With r²SCAN+rVV10, we obtain for tetragonal FeNi(100) on a monoclinic CuAl(112̄) substrate a work of separation of 4.20 J/m², a shortest distance across of 2.31 Å and a contact potential of 0.0356 eV. Calculations on tetragonal SnO₂(110) covered by hexagonal ScAl₃C₃(101̄4) with r²SCAN+rVV10 with HSE06 band edges yield a valence offset (film less substrate) of 3.19 eV and a conduction offset (film less substrate) of 1.07 eV. Calculations on orthorhombic Ti₉Se₂(010) on a cubic KHgF₃(100) substrate with r²SCAN+rVV10 (remark: this method failed a lab check: work of separation) yield a work of separation of 3.71 J/m². With r²SCAN+rVV10, we obtain for R-3c Ga2O3(0001) on P-3m1 BaMg2Bi2(0001) a work of separation of 2.41 J/m², a shortest distance across of 2.14 Å and an interface dipole of -0.188 eV. Calculations on antimonene/WSe₂ bilayer with r²SCAN+rVV10 with HSE06 band edges yield an electron barrier from the lower sheet into the upper of 0.0890 eV. Calculations on cubic NaF(100) covered by cubic SnTe(100) with r²SCAN+rVV10 with HSE06 band edges yield a valence offset (film less substrate) of 4.90 eV and a conduction offset (film less substrate) of -3.68 eV. With r²SCAN, we obtain for UZnAs₂ (space group No. 129) an energy of formation of -0.56 eV/atom. With r²SCAN+rVV10 with HSE06 band edges, we obtain for the face-centered cubic Au(110)/trirutile-type Bi₂MgO₆(110) interface (remark: this method failed a lab check: a barrier's change between two metals on one substrate) an electron barrier of -0.865 eV and a hole barrier of 1.93 eV. With r²SCAN+rVV10 with HSE06 band edges, we obtain for the face-centered cubic Au(111)/hexagonal WS₂(0001) interface (remark: this method failed a lab check: a barrier's change between two metals on one substrate) an electron barrier of 0.800 eV and a hole barrier of 0.704 eV. Calculations on orthorhombic LaAsTe(100) covered by rhombohedral AlF₃(101̄1) with r²SCAN+rVV10 with HSE06 band edges yield a valence offset (film less substrate) of -9.94 eV and a conduction offset (film less substrate) of 0.346 eV. Calculations on the Mn₃W–a-Al₂O₃ interface with r²SCAN (remark: a learned potential made the glass; this method failed a lab check: effective work function on HfO₂) yield an effective work function of 4.18 eV. Calculations on P63/mmc Re(0001) on R-3m AgScO2(11-20), fit 4 with r²SCAN+rVV10 (remark: this method failed a lab check: work of separation) yield a work of separation of 2.13 J/m². With r²SCAN+rVV10, we obtain for F-43m ZnS(110) on R-3c LaAlO3(11-20), fit 2 a work of separation of 1.36 J/m², a shortest distance across of 1.99 Å and an interface dipole of 1.28 eV. With r²SCAN, we obtain for Ti3Sn (space group Cmcm) a largest atomic moment of 0.91 μB, a magnetisation of 0.00 T, a size of the spin polarisation at Fermi level of 0.00 % and a lead of parallel spins over the best other order of -33 meV per magnetic atom. With r²SCAN+rVV10 with HSE06 band edges, we obtain for the cubic YB₁₂(110)/orthorhombic YF₃(010) interface (remark: this method failed a lab check: a barrier's change between two metals on one substrate) an electron barrier of 3.14 eV and a hole barrier of 7.18 eV. With r²SCAN+rVV10, we obtain for face-centered cubic Pt(100) on a cubic ZrOS(100) substrate, fit 3 a shortest distance across of 2.02 Å and an interface dipole of 0.596 eV.